[r²SCAN+rVV10] Ag2CdSnSe2S2 (C2): minimum site-exchange energy of two unlike atoms = 0.18 eV
[LDA] zinc-blende aluminum arsenide, elements: metals: minimum site-exchange energy of two unlike atoms = 4.16 eV
[r2SCAN] Fe2CoSn (F-43m): minimum site-exchange energy of two unlike atoms = -0.33 eV
[r2SCAN] VPd3 (Pm-3m): minimum site-exchange energy of two unlike atoms = 0.65 eV